Calculated properties

Calculations on ordered W₀.₈Mo₀.₂ in #2 with r²SCAN+SOC yield a DOS within ~0.4 eV of EF of 0.441 states/eV per atom.